DFT results

PbO in Cmcm by DFT (r2SCAN) -> calculated Eg 2.31 eV [lab value: PbO (phase not stated): band gap = 2.8 eV]
AlAs₂AuCs₂ in P4₂/m, tetragonal by DFT (r2SCAN) -> formation enthalpy -0.67 eV per atom
HfO₄Pb₂ in I4/mmm, tetragonal by hybrid DFT (HSE06) -> net magnetic moment μ 0.00 μB/atom
TbPd2Cd4 in Fmmm by DFT (r2SCAN) -> density ρ 9.68 g/cm^3, DOS at the Fermi level 0.46 per eV per atom
LaMnOSb in P4/nmm, tetragonal by DFT-PBE -> atomic volume 21.3 Å3/atom
B₄BaO₇ in Pmn2₁, orthorhombic by an optimally tuned hybrid with spin-orbit coupling -> calculated Eg 10.36 eV
BiCo₂Na₃O₁₂W₂ in P1, triclinic by r2SCAN+U -> atomic volume 11.6 Å3/atom
C₂TaW in P6₃/mmc, hexagonal by r2SCAN+rVV10 -> net magnetic moment μ 0.00 μB/atom